[CHGNet 0.3.0 (machine-learned potential)] B₅PAsSb₃ (space group No. 160), +0.75% biaxial strain in the (10-10) plane: ΔE vs. the undeformed cell = 0.793 meV/atom, average in-plane stress (tensile positive) = 1.034 GPa
[DFT-r2SCAN] Sr₂ZrTiO₆ (space group No. 12): frequency of the lowest Γ-point optical mode (negative values denote imaginary frequencies) = 59.18 cm-1, average electronic part of the relative permittivity = 4.838, long-wavelength refractive index n∞ averaged over polarisation directions = 2.200
[DFT-r2SCAN] Ti₃In (space group No. 139), +2% uniaxial strain along [001] (remark: without LO-TO splitting): highest phonon wavenumber at q = 0 (without LO–TO splitting) = 273 cm-1
[DFT-PBEsol] Cs₂TaOBrF₄ (space group No. 107): average volume per atom = 25.7 Å3/atom